First-principles data

hybrid DFT (HSE06) predicts that a (110)-oriented surface of monoclinic LaP2 (No. 9) (terminated by a half-occupied layer of P over 2 P, from the bulk band edges) has an electron affinity of 4.0 eV.
hybrid DFT (HSE06) predicts that the (-111) surface of CuP10 (P-1) (ending in P over 2 Cu, from the bulk band edges) has an electron affinity of 3.6 eV.
hybrid DFT (HSE06) predicts that the (010) surface of Zn3BeO4 (Pmn21) (ending in O over Zn, from the bulk band edges) has an electron affinity of 4.0 eV.
r2SCAN+rVV10 gives the (001) surface of Y6IrI10 (P-1) (ending in I over I and I, from the bulk band edges) an electron affinity of 3.9 eV.
hybrid DFT (HSE06) predicts that a (100)-oriented surface of tetragonal TlPrMo2O8 (No. 126) (terminated by 2 O over 2 O and TlPrMo2, from the bulk band edges) (remark: 4f levels left out) has an electron affinity of 3.4 eV.
hybrid DFT (HSE06) predicts that a (001)-oriented surface of tetragonal In2AlSb3 (No. 119) (terminated by a half-occupied layer of In over Sb and Al, from the bulk band edges) has an electron affinity of 3.7 eV.
hybrid DFT (HSE06) predicts that a (10-10)-oriented surface of hexagonal Y3CuSiS7 (No. 173) (terminated by S over S and Y, from the bulk band edges) has an electron affinity of 3.6 eV.
hybrid DFT (HSE06) predicts that the (10-10) surface of SrAs2O6 (P63/mcm) (ending in 2 O over As, from the bulk band edges) has an electron affinity of 4.4 eV.
DFT (r2SCAN) gives the (100) surface of LiTbO2 (Pnma) (ending in O over Li, from the bulk band edges) (remark: 4f levels left out) an electron affinity of 1.1 eV.
hybrid DFT (HSE06) gives a (110)-oriented surface of tetragonal AlZrSbO6 (No. 102) (terminated by 2 O over O, from the bulk band edges) an electron affinity of 4.4 eV.
DFT (r2SCAN) predicts that a (10-11)-oriented surface of rhombohedral Ba3In4O9 (No. 155) (terminated by 2 O over Ba, from the bulk band edges) has an electron affinity of 2.9 eV.
DFT (r2SCAN) gives the (10-11) surface of YNb3S6 (P63/mcm) (ending in S over S, Nb and S, from the bulk band edges) an electron affinity of 4.1 eV.
hybrid DFT (HSE06) gives a (311)-oriented surface of cubic Sr8N4S (No. 216) (terminated by a half-occupied layer of Sr over N, 2 Sr, Sr and Sr, from the bulk band edges) an electron affinity of 1.4 eV.
hybrid DFT (HSE06) gives a (210)-oriented surface of cubic Ba2ZrTiO6 (No. 225) (terminated by a half-occupied layer of Ba2O2 over ZrTiO4, from the bulk band edges) an electron affinity of 2.0 eV.
hybrid DFT (HSE06) predicts that a (100)-oriented surface of triclinic BiMgO(AsO4) (No. 2) (terminated by BiO over O, from the bulk band edges) has an electron affinity of 2.0 eV.
DFT (r2SCAN) predicts that a (110)-oriented surface of cubic BN (terminated by a half-occupied layer of BN over BN, from the bulk band edges) has an electron affinity of 1.6 eV. When BN (cubic, F-43m) is measured, the electron affinity is -0.3 eV.
hybrid DFT (HSE06) gives a (110)-oriented surface of orthorhombic Ba2ZnBi2 (No. 72) (terminated by Ba over Bi, from the bulk band edges) an electron affinity of 2.1 eV.
DFT (r2SCAN) predicts that a (010)-oriented surface of layered perovskite Sr2Nb2O7 (No. 36) (terminated by O over Sr, O and Nb, from the bulk band edges) has an electron affinity of 3.6 eV.
hybrid DFT (HSE06) predicts that a (0001)-oriented surface of trigonal SrCa2Bi2 (No. 164) (terminated by Ca over Bi, from the bulk band edges) has an electron affinity of 1.7 eV.
DFT (r2SCAN) predicts that a (110)-oriented surface of orthorhombic SrCaSn2O6 (No. 31) (terminated by Sr (out of SrO) over O, O (out of SrO) and O, from the bulk band edges) has an electron affinity of 3.6 eV.
hybrid DFT (HSE06) gives a (100)-oriented surface of cubic Zn3Sb4O6F6 (No. 217) (terminated by a half-occupied layer of O2F2 over 2 Sb, from the bulk band edges) an electron affinity of 3.4 eV.
DFT (r2SCAN) predicts that the (101) surface of MgGa2GeN4 (I-42m) (ending in half a plane of Mg over N, from the bulk band edges) has an electron affinity of 3.0 eV.
hybrid DFT (HSE06) gives a (0001)-oriented surface of rhombohedral La6WO12 (No. 148) (terminated by 3 O over 3 O and 3 La, from the bulk band edges) an electron affinity of 1.8 eV.
hybrid DFT (HSE06) gives a (110)-oriented surface of cubic BaF2 (terminated by a half-occupied layer of BaF2 over BaF2, from the bulk band edges) an electron affinity of -0.5 eV.
DFT (r2SCAN) predicts that the (001) surface of CrP4 (C2/c) (ending in 2 P over Cr, from the bulk band edges) has an electron affinity of 4.7 eV.
hybrid DFT (HSE06) gives a (001)-oriented surface of tetragonal AgCuInGaTe4 (No. 82) (terminated by a half-occupied layer of Te over AgGa, from the bulk band edges) an electron affinity of 3.8 eV.
hybrid DFT (HSE06) predicts that a (100)-oriented surface of orthorhombic ordered Ga0.25Al0.75N (No. 31) (terminated by Al2N2 over GaAlN2, from the bulk band edges) has an electron affinity of 1.7 eV.
r2SCAN+rVV10 gives a (101)-oriented surface of orthorhombic SbAsS3 (No. 62) (terminated by S over S, from the bulk band edges) an electron affinity of 4.5 eV.
hybrid DFT (HSE06) predicts that the (11-1) surface of Cu2Ga2TeSe3 (C2) (ending in CuGaTeSe over Cu, from the bulk band edges) has an electron affinity of 4.1 eV.
r2SCAN+rVV10 gives a (100)-oriented surface of monoclinic HfGe2F8 (No. 12) (terminated by Ge over 3 F, from the bulk band edges) an electron affinity of 2.4 eV.
hybrid DFT (HSE06) gives a (100)-oriented surface of orthorhombic CaAgSb (No. 62) (terminated by Ca over Ag, from the bulk band edges) (remark: The ionisation energy lies outside the usual range, so it may be wrong) an electron affinity of 1.5 eV.
r2SCAN+rVV10 predicts that a (11-1)-oriented surface of monoclinic Tl2CS3 (No. 15) (terminated by S over TlS, from the bulk band edges) has an electron affinity of 3.8 eV.